Calculated properties

crystal, functional, remark, nearest Ti neighbor distance at the minimum-energy binding site [Å], "vertical distance above the outermost atom of the clean surface, at the minimum-energy site [Å]", "adatom local spin magnetic moment, magnitude, by Hirshfeld analysis at the energetically most favourable site [Bohr magnetons]"
isolated manganese adatom on the (0001) surface of titanium subjected to 3% tensile biaxial strain, PBEsol, functionals disagree on its spin, 2.21, 1.40, 0.14